regular C-C bond with added H and OH near the interface of SiO2 on the polar faces of 4H-SiC (model 4), 1.1 Å into the 4H-SiC from its (0001) silicon-face interface with SiO2 (interface 1)
functional: r²SCAN
remark: one site in one model; a lower structure may be missing; the defect moves or rebonds away from this site; a nearby site is lower; a lower state of another sort isn't counted; its depth differs with its charge; the same calculation in HSE06 missed its lab check
E(+2/+1) − EV in terms of the 4H-SiC valence band edge: 0.54 eV